Calculated properties

* CH₃O coadsorbed with EtCp on Rh(211) (EtCp preadsorbed at 1.7 nm⁻²), 1.78 nm² cell: RPBE//rev-vdW-DF2 (remark: the same calculation in rev-vdW-DF2 missed its lab check on clean surfaces) formation energy (against CH4(g), H2O(g) and H2(g)) 1.18 eV
* interstitial Cl in amorphous InGaZnO4 of low density (5.53 g/cm³), at a site where it rests at charge -1 as a chloride ion, with Cl bonded to Zn at 2.23 Å, Zn at 2.44 Å, Fermi level at the conduction band minimum, against ½Cl2: HISS (remark: a learned potential made the glass; not checked against measurements; one site in one model) formation energy (charge -1) -1.87 eV
* interstitial O in amorphous In-Ga-Zn oxide (In:Ga:Zn = 4:1:1), at a site where it rests at charge 0 as a peroxide ion, with O bonded to Zn at 2.08 Å, In at 2.16 Å, and O bonded to In at 2.18 Å, In at 2.31 Å, Zn at 2.36 Å, Fermi level at the conduction band minimum, against ½O2: r²SCAN (remark: a learned potential made the glass; not checked against measurements, and a related check on crystals missed; one site in one model) formation energy (charge -2) -0.45 eV
* Ta(CH3OH)(CH3O)4(NH) adsorbed on N-terminated ε-TaN(10-11): r2SCAN+rVV10//rev-vdW-DF2 (remark: the same calculation in rev-vdW-DF2 missed its lab check; some starts fell apart, so it may be short-lived) formation energy (against Ta(s), CH4(g), H2O(g), NH3(g) and H2(g)) -2.64 eV
* adsorbed AlCp(CH₃CH(CH₂)CH₃)2 on the Al–Ru-terminated (110) surface of RuAl: r2SCAN+rVV10//rev-vdW-DF2 (remark: the same calculation in rev-vdW-DF2 missed its lab check; an adsorbate's ring lies on the surface, and has nearly left its metal; the slab's lower magnetic state isn't used) formation energy (against Al(CH3CH(CH2)CH3)2Cp(g)) -3.86 eV, formation energy (against Al(s), CH4(g) and H2(g)) 8.40 eV
* hydrogen interstitial (H_i) in the vicinity of the monolayer MoS₂/a-Al₂O₃ interface, 0.1 Å into the monolayer MoS2 from interface 2, bonded to 1 O at charge +1, bonded to 1 Al at charge -1, Fermi level at the VBM of monolayer MoS2, against H2 molecules: r2SCAN+rVV10 (remark: one site in one model; includes a wider rearrangement of the stack; not converged with the cell's size; not checked against measurements) formation energy (charge 0) 1.61 eV
* atomic oxygen bound to Mo(110) in the presence of 1.7 preadsorbed acac ligands per nm², 1.75 nm² cell, acac: acetylacetonate: r2SCAN+rVV10//rev-vdW-DF2 (remark: the same calculation in rev-vdW-DF2 missed its lab check on clean surfaces; the search may have missed a lower arrangement of the layer) formation energy (against H2O(g) and H2(g)) -2.03 eV
* near-interface H interstitial at Al₂O₃ on In₀.₅Ga₀.₅As(110), 6.0 Å into the amorphous Al2O3 from interface 2, the lower (110) face of In0.5Ga0.5As against Al2O3, bonded to 1 O at charge +1, bonded to 2 Al at charge -1, Fermi level at the VBM of In0.5Ga0.5As, against H2 molecules: r²SCAN (remark: one site in one model; not checked against measurements) formation energy (charge +1) 0.41 eV